Crystal; Case; Functional; Pd-O internuclear distance to the outgoing ligand in the undissociated reactant [angstrom]; Total bond order to the leaving ligand (Wiberg-Mayer analysis); Bader charge of the leaving ligand in the reactant [e]; Electronic dissociation energy to unrelaxed fragments [kJ mol⁻¹]
gas-phase reaction Pd(allyl)(hfac) → Pd(allyl) + hfac; hfac: hexafluoroacetylacetonato; PBE0-D3(BJ); 2.074; 0.52; -0.70; 480